DFT results

[r2SCAN+rVV10] Mo₂Ti₂S₅Te₃ (P3m1), neutral sulfur vacancy (VS) (site 3 of 5), 36-atom supercell, elemental reference states: defect formation energy = 1.29 eV
[SevenNet-0 (machine-learned potential)] OsPbBaO₆ (P312), neutral barium self-interstitial (Baᵢ), 27-atom supercell, elemental reference states: defect formation energy = -3.84 eV
[MACE-MPA-0 (machine-learned potential)] Tl2PdBr4 (P4/mmm), neutral Pd vacancy, 28-atom cell, from the pure elements: defect formation energy = 1.48 eV
[r2SCAN+D4] In₆N₅As (Cm), neutral indium vacancy (VIn) (site 1 of 4), 36-atom supercell, elemental reference states: defect formation energy = 3.00 eV
[GGA-PBEsol] La₃NPBi (P2₁/m), neutral lanthanum vacancy (VLa) (5-fold site), 24-atom supercell, elemental reference states: defect formation energy = 4.84 eV
[r²SCAN] Co₇Ir (Fm-3m), neutral iridium antisite on the cobalt site (IrCo) (next to 12 Co), Ir-rich limit, 32-atom supercell: defect formation energy = 0.14 eV
[LDA] Al₂Ga₃BAs₆ (P3m1), neutral fluorine interstitial (Fᵢ), 48-atom supercell, elemental reference states (remark: doubtful: it includes the strain energy of another functional's geometry): defect formation energy = -3.58 eV
[r²SCAN] Ir₃HfB₄ (P-3), neutral iridium vacancy (VIr), 48-atom supercell, elemental reference states: defect formation energy = 2.45 eV
[PET-MAD-S 1.6 (machine-learned potential)] Al₄AgPt₃Sr₂ (P-4m2), neutral strontium vacancy (VSr), 30-atom supercell, elemental reference states: defect formation energy = 3.33 eV
[TM] Al₂CuPd (P4/mmm), neutral copper antisite on the palladium site (CuPd), 32-atom supercell, elemental reference states: defect formation energy = 1.40 eV
[HSE] Ta5Mo (P4/mmm), neutral O interstitial, 24-atom cell, Mo-rich (remark: doubtful: it includes the strain energy of another functional's geometry): defect formation energy = -3.36 eV
[HSE] PtRb₃H₅ (P4/mbm), neutral hydrogen vacancy (VH) (6-fold site), 36-atom supercell, elemental reference states (remark: doubtful: it includes the strain energy of another functional's geometry): defect formation energy = 1.05 eV